Computed values

amorphous In-Ga-Zn oxide (In:Ga:Zn = 2:1:2), O atom (bonded to 1 In and 2 Zn; 3.14 Å from the defect) at interstitial H (charge -1; as H on metal; nearest metals Zn at 1.6 Å, In at 2.1 Å, In at 2.6 Å, In at 3.0 Å and In at 3.4 Å) / DFT (r2SCAN) (remark: such values missed their lab check; a learned potential made the glass; usually not the lowest form at this charge) / ¹⁷O quadrupolar coupling constant C_Q: 5.10 MHz / EFG asymmetry parameter η: 0.47